gaseous BI, name: boron monoiodide by binary-encounter-Bethe (BEB) theory on G0W0 levels//ωB97X-D3(BJ) (remark: not checked against measurements) -> electron-impact ionization rate coefficient (Maxwellian electrons, kT = 2 eV) 3.5e-16 m³/s, electron-impact ionization rate coefficient (Maxwellian electrons, kT = 3 eV) 2.6e-15 m³/s, electron-impact ionization rate coefficient (Maxwellian electrons, kT = 5 eV) 1.5e-14 m³/s, electron-impact ionization rate coefficient (Maxwellian electrons, kT = 10 eV) 6.6e-14 m³/s
gaseous SiF2(OSiH3), name: difluoro(siloxo)silicon by binary-encounter-Bethe (BEB) theory on G0W0 levels//ωB97X-D3(BJ) (remark: not checked against measurements) -> electron-impact ionization rate coefficient (Maxwellian electrons, kT = 2 eV) 1.2e-16 m³/s, electron-impact ionization rate coefficient (Maxwellian electrons, kT = 3 eV) 1.2e-15 m³/s, electron-impact ionization rate coefficient (Maxwellian electrons, kT = 5 eV) 9.3e-15 m³/s, electron-impact ionization rate coefficient (Maxwellian electrons, kT = 10 eV) 5.7e-14 m³/s
gaseous Se(OMe), name: methoxoselenium by binary-encounter-Bethe (BEB) theory on G0W0 levels//ωB97X-D3(BJ) (remark: not checked against measurements) -> electron-impact ionization rate coefficient (Maxwellian electrons, kT = 2 eV) 3.9e-16 m³/s, electron-impact ionization rate coefficient (Maxwellian electrons, kT = 3 eV) 2.6e-15 m³/s, electron-impact ionization rate coefficient (Maxwellian electrons, kT = 5 eV) 1.5e-14 m³/s, electron-impact ionization rate coefficient (Maxwellian electrons, kT = 10 eV) 6.8e-14 m³/s
gaseous Ti(tBu)(OMe)3, name: (tert-butyl)trimethoxotitanium by binary-encounter-Bethe (BEB) theory on Hartree-Fock orbitals with an ωB97M-V threshold (remark: not checked against measurements) -> electron-impact ionization rate coefficient (Maxwellian electrons, kT = 2 eV) 6e-16 m³/s, electron-impact ionization rate coefficient (Maxwellian electrons, kT = 3 eV) 4.5e-15 m³/s, electron-impact ionization rate coefficient (Maxwellian electrons, kT = 5 eV) 3e-14 m³/s, electron-impact ionization rate coefficient (Maxwellian electrons, kT = 10 eV) 1.7e-13 m³/s
gaseous RuH(CO)2, name: dicarbonylhydridoruthenium by binary-encounter-Bethe (BEB) theory on G0W0 levels//ωB97X-D3(BJ) (remark: not checked against measurements) -> electron-impact ionization rate coefficient (Maxwellian electrons, kT = 2 eV) 7.2e-16 m³/s, electron-impact ionization rate coefficient (Maxwellian electrons, kT = 3 eV) 4.4e-15 m³/s, electron-impact ionization rate coefficient (Maxwellian electrons, kT = 5 eV) 2.3e-14 m³/s, electron-impact ionization rate coefficient (Maxwellian electrons, kT = 10 eV) 1e-13 m³/s
gaseous GeCl2(CO), name: carbonyldichlorogermanium by binary-encounter-Bethe (BEB) theory on G0W0 levels//ωB97X-D3(BJ) (remark: not checked against measurements) -> electron-impact ionization rate coefficient (Maxwellian electrons, kT = 2 eV) 3.2e-16 m³/s, electron-impact ionization rate coefficient (Maxwellian electrons, kT = 3 eV) 2.8e-15 m³/s, electron-impact ionization rate coefficient (Maxwellian electrons, kT = 5 eV) 1.9e-14 m³/s, electron-impact ionization rate coefficient (Maxwellian electrons, kT = 10 eV) 9.8e-14 m³/s
gaseous InCl2(hfac), name: dichloro(hexafluoroacetylacetonato)indium by binary-encounter-Bethe (BEB) theory on G0W0 levels//ωB97X-D3(BJ) (remark: not checked against measurements) -> electron-impact ionization rate coefficient (Maxwellian electrons, kT = 2 eV) 2.7e-16 m³/s, electron-impact ionization rate coefficient (Maxwellian electrons, kT = 3 eV) 2.8e-15 m³/s, electron-impact ionization rate coefficient (Maxwellian electrons, kT = 5 eV) 2.3e-14 m³/s, electron-impact ionization rate coefficient (Maxwellian electrons, kT = 10 eV) 1.4e-13 m³/s
gaseous IrFCl, name: chlorofluoroiridium by binary-encounter-Bethe (BEB) theory on G0W0 levels//ωB97X-D3(BJ) (remark: not checked against measurements) -> electron-impact ionization rate coefficient (Maxwellian electrons, kT = 2 eV) 1.8e-16 m³/s, electron-impact ionization rate coefficient (Maxwellian electrons, kT = 3 eV) 1.7e-15 m³/s, electron-impact ionization rate coefficient (Maxwellian electrons, kT = 5 eV) 1.2e-14 m³/s, electron-impact ionization rate coefficient (Maxwellian electrons, kT = 10 eV) 6.6e-14 m³/s
gaseous SiMe(OEt), name: ethoxo(methyl)silicon by binary-encounter-Bethe (BEB) theory on G0W0 levels//ωB97X-D3(BJ) (remark: not checked against measurements) -> electron-impact ionization rate coefficient (Maxwellian electrons, kT = 2 eV) 5.2e-16 m³/s, electron-impact ionization rate coefficient (Maxwellian electrons, kT = 3 eV) 3.6e-15 m³/s, electron-impact ionization rate coefficient (Maxwellian electrons, kT = 5 eV) 2.1e-14 m³/s, electron-impact ionization rate coefficient (Maxwellian electrons, kT = 10 eV) 1e-13 m³/s
gaseous BO, name: boron monoxide by binary-encounter-Bethe (BEB) theory on G0W0 levels//ωB97X-D3(BJ) (remark: not checked against measurements) -> electron-impact ionization rate coefficient (Maxwellian electrons, kT = 2 eV) 2.3e-17 m³/s, electron-impact ionization rate coefficient (Maxwellian electrons, kT = 3 eV) 3.1e-16 m³/s, electron-impact ionization rate coefficient (Maxwellian electrons, kT = 5 eV) 2.9e-15 m³/s, electron-impact ionization rate coefficient (Maxwellian electrons, kT = 10 eV) 1.8e-14 m³/s
gaseous W(CF3)Cl5, name: pentachloro(trifluoromethyl)tungsten by binary-encounter-Bethe (BEB) theory on G0W0 levels//ωB97X-D3(BJ) (remark: not checked against measurements) -> electron-impact ionization rate coefficient (Maxwellian electrons, kT = 2 eV) 3.7e-16 m³/s, electron-impact ionization rate coefficient (Maxwellian electrons, kT = 3 eV) 3.8e-15 m³/s, electron-impact ionization rate coefficient (Maxwellian electrons, kT = 5 eV) 2.8e-14 m³/s, electron-impact ionization rate coefficient (Maxwellian electrons, kT = 10 eV) 1.6e-13 m³/s
gaseous HfCl2(OMe), name: dichloro(methoxo)hafnium by binary-encounter-Bethe (BEB) theory on G0W0 levels//ωB97X-D3(BJ) (remark: not checked against measurements) -> electron-impact ionization rate coefficient (Maxwellian electrons, kT = 2 eV) 6.5e-16 m³/s, electron-impact ionization rate coefficient (Maxwellian electrons, kT = 3 eV) 4.3e-15 m³/s, electron-impact ionization rate coefficient (Maxwellian electrons, kT = 5 eV) 2.5e-14 m³/s, electron-impact ionization rate coefficient (Maxwellian electrons, kT = 10 eV) 1.2e-13 m³/s